PBE0-D3(BJ) on r²SCAN+rVV10 geometries predicts that one Ne atom in Ta<sub>2</sub>O<sub>5</sub> with an amorphous structure (at the minimum-energy site of one simulation cell, centre 2.38 Å from the closest atom of the guest-free glass, closest contact Ne···O = 2.49 Å) (remark: not checked against measurements; a learned potential made the glass) has an insertion energy (from the gas phase, negative when bound) of 0.15 eV.